Relaxed structures from a DFT study of S on Si's site at the 90° Shockley partial in Si (Fd-3m)

They can include metastable forms and reference structures, such as a clean host or a free molecule. Learned potentials proposed many of the starting structures, and made any amorphous part.

The defect in the dipole's cell (SSi575, charge +2), relaxed in r2SCAN:
576
Lattice="18.8433 -18.9121 -0.0004 21.0148 18.9121 -0.0003 0 0 15.3992" pbc="T T T"
Si 16.441 -13.007 0.043
Si 23.086 -12.983 0.045
Si 18.661 -12.213 0.039
Si 25.26 -12.143 0.04
Si 11.928 -9.852 0.03
Si 18.632 -9.85 -0.001
Si 7.475 -6.649 0.048
Si 9.707 -5.788 0.044
Si 30.663 3.455 0.02
Si 30.693 5.848 0.02
Si 32.937 6.659 0.038
Si 26.25 9.064 0.001
Si 28.488 9.866 0.029
Si 15.179 12.168 0.037
Si 21.766 12.201 0.03
Si 17.361 12.974 0.031
Si 23.978 12.996 0.042
Si 17.305 15.328 0.035
Si 21.012 -16.148 0.093
Si 16.543 -15.371 0.088
Si 9.699 -3.372 0.066
Si 31.872 -2.935 0.074
Si 5.079 -2.746 0.102
Si 35.339 2.707 0.117
Si 8.643 2.9 0.129
Si 4.345 3.576 0.098
Si 23.887 15.355 0.08
Si 19.479 16.133 0.074
Si 38.064 -0.425 0.151
Si 2.496 0.407 0.176
Si 35.841 0.356 0.151
Si 4.749 -0.391 0.252
Si 31.96 -0.661 0.377
Si 9.089 0.622 0.53
Si 11.358 0.628 1.425
Si 15.739 -0.398 1.695
Si 28.96 -0.44 1.729
Si 24.668 0.406 1.72
Si 13.149 -3.476 1.824
Si 19.893 -3.55 1.835
Si 26.469 -3.539 1.842
Si 15.448 -2.744 1.823
Si 22.13 -2.739 1.83
Si 22.404 -0.389 1.766
Si 18 0.393 1.762
Si 18.276 2.742 1.822
Si 24.951 2.754 1.836
Si 11.771 2.911 1.786
Si 20.51 3.549 1.837
Si 27.243 3.498 1.846
Si 13.985 3.596 1.807
Si 14.048 5.935 1.847
Si 15.27 -9.874 1.926
Si 21.949 -9.837 1.92
Si 28.525 -9.785 1.872
Si 17.507 -9.079 1.917
Si 24.148 -9.022 1.914
Si 30.747 -6.761 1.871
Si 17.548 -6.709 1.878
Si 24.175 -6.674 1.879
Si 13.084 -5.857 1.878
Si 19.783 -5.911 1.872
Si 26.386 -5.888 1.865
Si 28.695 -2.794 1.871
Si 20.623 5.907 1.872
Si 27.32 5.877 1.889
Si 16.254 6.699 1.87
Si 22.855 6.7 1.883
Si 9.687 6.808 1.864
Si 16.282 9.043 1.909
Si 22.898 9.062 1.919
Si 11.91 9.827 1.869
Si 18.479 9.843 1.916
Si 25.127 9.85 1.93
Si 17.703 -16.147 2.01
Si 19.899 -15.346 2.011
Si 19.785 -12.993 1.967
Si 15.273 -12.261 1.958
Si 21.985 -12.193 1.963
Si 10.81 -9.028 1.954
Si 10.827 -6.622 1.957
Si 32.938 -5.966 1.972
Si 6.322 -5.883 1.979
Si 6.252 -3.512 2.015
Si 35.078 -2.849 1.994
Si 8.472 -2.648 2.027
S 34.803 -0.561 1.997
Si 31.716 2.679 2.007
Si 5.439 2.772 2.034
Si 34.053 3.4 1.996
Si 7.567 3.667 2.041
Si 34.047 5.819 1.967
Si 7.508 6 1.97
Si 29.576 6.646 1.956
Si 29.601 9.046 1.956
Si 18.458 12.196 1.954
Si 25.112 12.219 1.964
Si 20.657 12.983 1.963
Si 20.567 15.334 2.002
Si 22.755 16.146 2.014
Si 32.888 -3.615 2.06
Si 1.445 -0.406 2.1
Si 39.061 0.412 2.085
Si 5.811 0.425 2.203
Si 31.165 0.377 2.263
Si 8.09 -0.31 2.39
Si 12.372 -0.305 3.42
Si 14.665 0.404 3.595
Si 27.827 0.374 3.62
Si 12.027 -2.648 3.741
Si 19.075 -0.404 3.693
Si 25.607 -0.392 3.692
Si 21.329 0.407 3.701
Si 14.991 2.748 3.724
Si 10.771 3.761 3.736
Si 18.624 -9.858 3.845
Si 25.221 -9.823 3.842
Si 14.161 -9.06 3.845
Si 20.841 -9.06 3.839
Si 27.419 -9.049 3.799
Si 14.195 -6.676 3.806
Si 20.873 -6.701 3.802
Si 27.419 -6.73 3.787
Si 29.639 -6.058 3.789
Si 16.448 -5.91 3.797
Si 23.087 -5.894 3.798
Si 29.648 -3.756 3.781
Si 16.549 -3.545 3.753
Si 23.183 -3.539 3.763
Si 18.81 -2.756 3.756
Si 25.401 -2.745 3.756
Si 28.306 2.699 3.809
Si 21.594 2.758 3.76
Si 17.212 3.536 3.751
Si 23.851 3.551 3.768
Si 17.319 5.892 3.79
Si 23.96 5.913 3.805
Si 10.776 6.067 3.777
Si 12.994 6.744 3.775
Si 19.533 6.694 3.801
Si 26.21 6.686 3.82
Si 12.999 9.066 3.796
Si 19.572 9.052 3.838
Si 15.198 9.832 3.837
Si 21.787 9.844 3.849
Si 21.008 -16.152 3.944
Si 16.525 -15.383 3.913
Si 16.429 -13.016 3.886
Si 23.08 -12.991 3.893
Si 18.652 -12.222 3.882
Si 25.252 -12.156 3.888
Si 11.923 -9.861 3.874
Si 7.476 -6.651 3.899
Si 9.708 -5.789 3.895
Si 9.7 -3.373 3.916
Si 35.31 2.705 3.896
Si 4.341 3.57 3.947
Si 30.677 5.833 3.911
Si 32.926 6.645 3.891
Si 26.25 9.064 3.853
Si 28.488 9.864 3.883
Si 15.174 12.168 3.891
Si 21.766 12.202 3.887
Si 17.349 12.989 3.877
Si 23.978 12.996 3.894
Si 23.885 15.354 3.935
Si 19.465 16.138 3.935
Si 31.763 -2.866 3.984
Si 5.078 -2.747 3.953
Si 37.959 -0.429 3.977
Si 35.683 0.343 3.993
Si 2.495 0.406 4.033
Si 8.645 2.9 3.978
Si 30.633 3.435 3.953
Si 17.288 15.348 3.962
Si 4.75 -0.392 4.106
Si 31.169 -0.628 4.416
Si 9.092 0.622 4.38
Si 11.36 0.629 5.274
Si 28.954 -0.645 5.369
Si 15.74 -0.399 5.546
Si 22.356 -0.386 5.65
Si 18.002 0.391 5.614
Si 24.589 0.423 5.631
Si 11.771 2.912 5.636
Si 28.515 -9.797 5.722
Si 30.732 -6.792 5.723
Si 17.554 -6.699 5.727
Si 24.148 -6.706 5.727
Si 13.086 -5.86 5.727
Si 19.786 -5.907 5.724
Si 26.352 -5.943 5.709
Si 26.397 -3.611 5.684
Si 13.15 -3.478 5.674
Si 19.89 -3.547 5.689
Si 28.603 -2.931 5.675
Si 15.449 -2.745 5.673
Si 22.123 -2.739 5.688
Si 18.276 2.74 5.673
Si 24.927 2.764 5.706
Si 20.51 3.547 5.689
Si 27.214 3.523 5.731
Si 13.985 3.596 5.656
Si 14.047 5.936 5.696
Si 20.624 5.906 5.723
Si 16.253 6.701 5.718
Si 22.855 6.699 5.735
Si 9.682 6.8 5.714
Si 11.9 9.805 5.722
Si 13.084 -13.036 5.81
Si 19.774 -13.001 5.813
Si 15.307 -12.221 5.807
Si 21.973 -12.205 5.81
Si 21.935 -9.852 5.769
Si 15.288 -9.848 5.773
Si 17.519 -9.063 5.766
Si 10.811 -9.032 5.804
Si 24.132 -9.047 5.763
Si 10.829 -6.625 5.806
Si 32.909 -5.985 5.814
Si 6.323 -5.884 5.829
Si 34.162 3.496 5.841
Si 27.31 5.893 5.755
Si 7.503 5.994 5.82
Si 29.569 6.653 5.827
Si 16.28 9.045 5.757
Si 29.6 9.05 5.814
Si 22.898 9.061 5.769
Si 18.476 9.85 5.763
Si 25.127 9.85 5.782
Si 18.448 12.206 5.804
Si 25.112 12.219 5.815
Si 20.648 12.993 5.813
Si 17.676 -16.149 5.852
Si 19.879 -15.355 5.854
Si 32.851 -3.653 5.884
Si 6.253 -3.513 5.865
Si 34.982 -2.778 5.869
Si 8.473 -2.649 5.877
Si 1.4 -0.406 5.93
Si 38.991 0.405 5.92
Si 31.923 2.682 5.866
Si 5.438 2.77 5.882
Si 7.566 3.663 5.89
Si 20.559 15.347 5.865
Si 22.749 16.151 5.864
Si 34.566 -0.442 5.952
Si 5.815 0.425 6.052
Si 8.092 -0.311 6.239
Si 32.29 0.347 6.189
Si 12.374 -0.305 7.27
Si 28.003 0.321 7.347
Si 14.667 0.404 7.447
Si 25.718 -0.399 7.492
Si 27.418 -6.733 7.637
Si 29.638 -6.057 7.638
Si 16.45 -5.908 7.648
Si 23.091 -5.891 7.649
Si 29.641 -3.754 7.612
Si 16.548 -3.544 7.606
Si 23.189 -3.535 7.616
Si 18.808 -2.755 7.612
Si 25.408 -2.744 7.601
Si 12.029 -2.648 7.591
Si 19.059 -0.402 7.558
Si 21.304 0.411 7.578
Si 14.989 2.749 7.574
Si 28.372 2.666 7.614
Si 21.585 2.761 7.619
Si 17.212 3.535 7.6
Si 23.84 3.559 7.633
Si 10.769 3.759 7.587
Si 17.318 5.891 7.637
Si 10.774 6.064 7.627
Si 12.993 6.739 7.627
Si 19.531 6.695 7.649
Si 12.998 9.058 7.649
Si 16.449 -12.993 7.738
Si 23.076 -12.993 7.742
Si 18.665 -12.206 7.734
Si 25.249 -12.159 7.738
Si 11.929 -9.859 7.725
Si 18.632 -9.846 7.696
Si 25.219 -9.826 7.692
Si 14.166 -9.055 7.695
Si 20.847 -9.053 7.69
Si 27.417 -9.052 7.65
Si 14.197 -6.673 7.657
Si 20.878 -6.695 7.654
Si 9.71 -5.79 7.744
Si 30.705 5.803 7.747
Si 23.955 5.919 7.663
Si 26.205 6.696 7.681
Si 32.943 6.65 7.738
Si 19.57 9.054 7.683
Si 26.249 9.071 7.709
Si 15.195 9.831 7.684
Si 21.785 9.846 7.696
Si 28.488 9.869 7.737
Si 15.169 12.165 7.729
Si 21.763 12.204 7.731
Si 17.343 12.994 7.731
Si 23.975 12.999 7.741
Si 21 -16.152 7.787
Si 16.546 -15.352 7.773
Si 7.477 -6.648 7.751
Si 9.702 -3.373 7.765
Si 31.769 -2.882 7.818
Si 5.078 -2.745 7.799
Si 37.935 -0.405 7.849
Si 35.348 2.753 7.779
Si 8.643 2.899 7.828
Si 30.705 3.387 7.77
Si 4.334 3.567 7.794
Si 17.254 15.345 7.78
Si 23.885 15.358 7.782
Si 19.428 16.154 7.782
Si 4.738 -0.392 7.942
Si 2.478 0.404 7.862
Si 35.676 0.398 7.86
Si 31.323 -0.604 8.214
Si 9.092 0.622 8.23
Si 11.359 0.628 9.125
Si 29.065 -0.61 9.176
Si 15.736 -0.398 9.402
Si 24.668 0.408 9.443
Si 26.431 -3.584 9.528
Si 13.15 -3.477 9.525
Si 19.897 -3.544 9.541
Si 28.647 -2.894 9.512
Si 15.449 -2.745 9.525
Si 22.132 -2.736 9.539
Si 22.407 -0.387 9.484
Si 17.995 0.393 9.476
Si 18.271 2.743 9.527
Si 24.959 2.754 9.54
Si 11.77 2.911 9.486
Si 27.258 3.493 9.546
Si 13.984 3.597 9.508
Si 20.503 3.551 9.544
Si 14.045 5.937 9.55
Si 15.293 -9.84 9.626
Si 21.944 -9.844 9.62
Si 28.515 -9.798 9.572
Si 17.524 -9.057 9.617
Si 24.14 -9.037 9.613
Si 30.736 -6.79 9.571
Si 17.558 -6.694 9.579
Si 24.162 -6.693 9.577
Si 13.086 -5.858 9.578
Si 19.791 -5.903 9.575
Si 26.368 -5.923 9.558
Si 20.619 5.91 9.574
Si 27.328 5.872 9.591
Si 16.253 6.696 9.566
Si 22.849 6.704 9.588
Si 9.68 6.798 9.564
Si 16.281 9.038 9.6
Si 22.895 9.065 9.619
Si 11.9 9.807 9.573
Si 18.477 9.844 9.611
Si 25.123 9.857 9.633
Si 18.451 12.197 9.644
Si 17.695 -16.141 9.703
Si 19.892 -15.347 9.706
Si 13.09 -13.019 9.67
Si 19.784 -12.992 9.664
Si 15.316 -12.211 9.659
Si 21.982 -12.198 9.661
Si 10.816 -9.033 9.654
Si 10.831 -6.625 9.657
Si 32.916 -5.989 9.658
Si 6.32 -5.878 9.677
Si 32.866 -3.658 9.717
Si 6.253 -3.508 9.713
Si 34.994 -2.765 9.706
Si 8.474 -2.648 9.725
Si 31.953 2.662 9.722
Si 5.431 2.77 9.731
Si 34.175 3.521 9.699
Si 7.561 3.662 9.74
Si 7.501 5.993 9.67
Si 29.587 6.636 9.66
Si 29.607 9.04 9.658
Si 25.11 12.225 9.663
Si 20.647 12.994 9.657
Si 20.553 15.349 9.693
Si 22.746 16.151 9.708
Si 1.423 -0.403 9.781
Si 34.626 -0.418 9.837
Si 39.035 0.413 9.754
Si 5.805 0.424 9.894
Si 8.086 -0.31 10.085
Si 32.35 0.325 10.066
Si 12.369 -0.306 11.121
Si 28.067 0.327 11.185
Si 25.769 -0.392 11.335
Si 14.659 0.404 11.299
Si 25.432 -2.733 11.447
Si 12.027 -2.649 11.441
Si 19.085 -0.402 11.404
Si 21.345 0.407 11.418
Si 14.987 2.748 11.425
Si 10.767 3.76 11.437
Si 18.639 -9.84 11.547
Si 25.223 -9.821 11.543
Si 14.169 -9.051 11.547
Si 20.854 -9.047 11.541
Si 27.421 -9.045 11.5
Si 14.199 -6.67 11.509
Si 20.886 -6.689 11.505
Si 27.426 -6.725 11.486
Si 29.646 -6.047 11.485
Si 16.453 -5.905 11.499
Si 23.102 -5.883 11.499
Si 29.657 -3.742 11.458
Si 16.552 -3.541 11.457
Si 23.207 -3.527 11.465
Si 18.814 -2.753 11.462
Si 28.389 2.671 11.462
Si 21.597 2.759 11.461
Si 17.208 3.539 11.453
Si 23.855 3.55 11.467
Si 17.315 5.895 11.49
Si 23.96 5.913 11.504
Si 10.773 6.066 11.478
Si 12.991 6.745 11.48
Si 19.529 6.697 11.502
Si 26.211 6.686 11.514
Si 12.995 9.068 11.503
Si 19.57 9.054 11.534
Si 26.251 9.065 11.55
Si 15.2 9.819 11.53
Si 21.784 9.847 11.546
Si 21.003 -16.15 11.642
Si 16.563 -15.344 11.624
Si 16.458 -12.985 11.588
Si 23.079 -12.989 11.594
Si 18.673 -12.2 11.585
Si 25.252 -12.155 11.589
Si 11.932 -9.853 11.58
Si 7.475 -6.646 11.595
Si 9.709 -5.789 11.593
Si 9.7 -3.373 11.615
Si 5.078 -2.744 11.648
Si 35.369 2.76 11.63
Si 30.721 3.393 11.608
Si 4.337 3.571 11.648
Si 30.714 5.809 11.595
Si 32.95 6.658 11.595
Si 28.488 9.871 11.575
Si 15.183 12.147 11.564
Si 21.763 12.205 11.577
Si 17.354 12.983 11.573
Si 23.975 13 11.592
Si 17.274 15.332 11.601
Si 23.886 15.358 11.626
Si 19.446 16.149 11.623
Si 31.795 -2.899 11.658
Si 38 -0.406 11.686
Si 2.492 0.408 11.714
Si 35.771 0.413 11.701
Si 8.641 2.9 11.677
Si 4.747 -0.39 11.797
Si 31.373 -0.624 12.076
Si 9.086 0.622 12.078
Si 29.125 -0.59 13.037
Si 11.354 0.628 12.974
Si 15.738 -0.398 13.246
Si 22.438 -0.385 13.337
Si 17.999 0.393 13.314
Si 24.715 0.405 13.297
Si 11.768 2.911 13.336
Si 28.517 -9.789 13.424
Si 30.733 -6.766 13.43
Si 17.562 -6.692 13.429
Si 24.171 -6.686 13.428
Si 13.085 -5.858 13.429
Si 19.795 -5.9 13.425
Si 26.38 -5.911 13.408
Si 26.45 -3.573 13.38
Si 13.149 -3.476 13.375
Si 19.906 -3.54 13.39
Si 28.667 -2.866 13.355
Si 15.447 -2.744 13.374
Si 22.146 -2.732 13.387
Si 18.276 2.743 13.373
Si 24.959 2.756 13.385
Si 20.51 3.549 13.387
Si 27.247 3.502 13.38
Si 13.982 3.596 13.357
Si 14.046 5.936 13.398
Si 20.623 5.908 13.421
Si 27.323 5.88 13.433
Si 16.252 6.702 13.421
Si 22.855 6.7 13.432
Si 9.683 6.805 13.416
Si 11.897 9.824 13.43
Si 13.102 -13.016 13.527
Si 19.784 -12.992 13.518
Si 15.323 -12.208 13.51
Si 21.983 -12.195 13.514
Si 15.296 -9.837 13.477
Si 21.948 -9.84 13.472
Si 17.527 -9.055 13.468
Si 10.812 -9.028 13.504
Si 24.145 -9.03 13.464
Si 10.829 -6.622 13.507
Si 32.935 -6.025 13.498
Si 6.321 -5.882 13.526
Si 32.903 -3.708 13.532
Si 35.024 -2.798 13.53
Si 7.505 5.998 13.521
Si 29.574 6.659 13.49
Si 16.28 9.047 13.457
Si 22.897 9.062 13.466
Si 29.601 9.055 13.498
Si 18.478 9.844 13.464
Si 25.127 9.85 13.479
Si 18.457 12.197 13.493
Si 25.111 12.22 13.511
Si 20.654 12.989 13.507
Si 20.569 15.342 13.534
Si 17.693 -16.142 13.559
Si 19.892 -15.346 13.563
Si 6.252 -3.511 13.563
Si 8.472 -2.648 13.575
Si 1.442 -0.401 13.636
Si 34.753 -0.447 13.648
Si 39.058 0.417 13.602
Si 31.968 2.707 13.571
Si 5.437 2.772 13.582
Si 34.198 3.519 13.556
Si 7.565 3.666 13.591
Si 22.757 16.151 13.558
Si 5.809 0.425 13.749
Si 32.536 0.398 13.805
Si 8.088 -0.311 13.938
Si 12.37 -0.305 14.969
Si 28.154 0.341 15.073
Si 14.663 0.404 15.145
Si 19.076 -0.402 15.243
Si 25.821 -0.395 15.2
Si 21.33 0.408 15.249
Si 27.442 -6.692 15.341
Si 29.663 -5.978 15.349
Si 16.45 -5.907 15.348
Si 23.103 -5.882 15.348
Si 29.655 -3.647 15.338
Si 16.55 -3.543 15.304
Si 23.215 -3.525 15.315
Si 18.81 -2.754 15.306
Si 25.446 -2.731 15.302
Si 12.026 -2.648 15.291
Si 14.99 2.748 15.273
Si 28.368 2.699 15.298
Si 21.596 2.759 15.308
Si 17.211 3.537 15.3
Si 23.855 3.551 15.314
Si 10.769 3.761 15.287
Si 17.318 5.893 15.339
Si 10.776 6.067 15.327
Si 12.994 6.743 15.327
Si 13 9.065 15.348
Si 25.234 -9.805 15.394
Si 14.165 -9.054 15.397
Si 20.849 -9.051 15.391
Si 27.434 -9.021 15.352
Si 14.197 -6.672 15.359
Si 20.886 -6.691 15.354
Si 23.96 5.913 15.353
Si 19.532 6.695 15.35
Si 26.211 6.685 15.365
Si 19.572 9.053 15.385
Si 15.2 9.832 15.391
Si 21.787 9.844 15.396
